DFT results

According to DFT (r2SCAN), ScY$_{2}$Zn [P4/mmm, No. 123] has a ρ of 4.589 g cm⁻³, an average distance from each atom to its closest neighbor of 3.169 angstrom, an a of 3.521 angstrom, a c-axis lattice parameter of 8.410 angstrom and a mean distance d$_{avg}$ of the 12 nearest atoms from the Zn site of 3.222 angstrom.

According to DFT (r2SCAN), Cu$_{4}$PtZn$_{2}$ [I4/mmm, No. 139] has a ρ of 9.880 g cm⁻³, an average distance from each atom to its closest neighbor of 2.521 angstrom, an a of 5.042 angstrom, a c-axis lattice parameter of 7.668 angstrom and a mean distance d$_{avg}$ of the 10 nearest atoms from the Zn site of 2.599 angstrom.

At the DFT (r2SCAN) level, CaGe$_{2}$Pt$_{2}$ [I4/mmm, No. 139] shows a ρ of 10.08 g cm⁻³, an average distance from each atom to its closest neighbor of 2.666 angstrom, an a of 4.342 angstrom, a c-axis lattice parameter of 10.05 angstrom and a mean distance d$_{avg}$ of the 4 nearest atoms from the Pt site of 2.502 angstrom.

At the hybrid DFT (HSE06) level, S$_{2}$SnTe$_{2}$Ti [C2, No. 5] shows a ρ of 3.361 g cm⁻³, an average distance from each atom to its closest neighbor of 2.415 angstrom, an a of 9.107 angstrom, a lattice constant b of 11.70 angstrom, a c-axis lattice parameter of 6.578 angstrom and an interaxial angle β in the conventional cell of 136.7 °.

According to DFT (r2SCAN), Cu$_{3}$Mo [P6$_{3}$/mmc, No. 194] has a ρ of 9.427 g cm⁻³, an average distance from each atom to its closest neighbor of 2.560 angstrom, an a of 5.317 angstrom, a c-axis lattice parameter of 4.123 angstrom and a mean distance d$_{avg}$ of the 12 nearest atoms from the Cu site of 2.611 angstrom.

According to DFT (r2SCAN), RuAu3 [Pm-3m] has a ρ of 17.37 g cm⁻³, an average distance from each atom to its closest neighbor of 2.860 angstrom, an a of 4.045 angstrom and a mean distance d$_{avg}$ of the 12 nearest atoms from the Au site of 2.860 angstrom.

According to DFT (r2SCAN), SSbSc$_{2}$ [P$\bar{6}$m2, No. 187] has a ρ of 4.608 g cm⁻³, an average distance from each atom to its closest neighbor of 2.770 angstrom, an a of 3.890 angstrom, a c-axis lattice parameter of 6.704 angstrom and a mean distance d$_{avg}$ of the 6 nearest atoms from the S site of 2.736 angstrom.

At the DFT (r2SCAN) level, BeSSe$_{5}$Zn$_{5}$ [Pm, No. 6] shows a ρ of 4.968 g cm⁻³, an average distance from each atom to its closest neighbor of 2.347 angstrom, an a of 6.778 angstrom, a lattice constant b of 3.917 angstrom, a c-axis lattice parameter of 9.603 angstrom and an interaxial angle β in the conventional cell of 90.22 °.